DFT results

Task: estimate the RPBE result for a (210)-oriented orthorhombic Al1 Lu1 Ru1 surface in No. 62 (remark: on (210), next to Lu and Ru).
Answer: dissociative adsorption barrier of gas-phase N₂ (RPBE) 1.00 eV, RPBE activation energy for N₂* dissociation 1.63 eV and RPBE transition-state energy for N₂ dissociation 1 eV

Q: What does RPBE give for a (101̄2)-oriented hexagonal Ga1 Ni3 Sc2 surface in No. 194 (remark: on (10−12), next to Ni and Sc)?
A: The dissociative adsorption barrier of gas-phase N₂ (RPBE) is 0.36 eV, the RPBE activation energy for N₂* dissociation is 0.86 eV, the RPBE transition-state energy for N₂ dissociation is 0.36 eV and the RPBE energy of N₂ fragments coadsorbed on neighboring sites is -0.53 eV.

Task: estimate the RPBE result for a (100)-oriented cubic Cu1 La8 Te7 surface in No. 225 (remark: on the La4CuTe3 side of (100), with the saddle 0.95 eV below the gas).
Answer: dissociative adsorption barrier of gas-phase N₂ (RPBE) 0.00 eV

Task: estimate the RPBE result for a (110)-oriented tetragonal Fe₃B surface in No. 82 (remark: on (110), next to B and Fe).
Answer: dissociative adsorption barrier of gas-phase N₂ (RPBE) 1.46 eV, RPBE transition-state energy for N₂ dissociation 1.46 eV and RPBE energy of N₂ fragments coadsorbed on neighboring sites -0.30 eV